r²SCAN gives the (100) surface of LuBiO3 (space group Pnma) (12.2 Å film) an ionization energy of 5.71 eV.
r²SCAN predicts that tungsten on the platinum site in VPt3 (space group Pm-3m) (substituted fraction x = 1/24) (remark: doubtful) has a net spin moment of the cell of 12.18 μB.
r²SCAN gives molybdenum on the indium site in InSb (space group P3m1) (substituted fraction x = 1/18) (remark: doubtful) a substitution energy of 2.68 eV.
HSE predicts that chlorine on the tellurium site (site 2 of 2) in Sn2AsTe (space group P-3m1) (substituted fraction x = 1/9) has a substitution energy of -0.80 eV.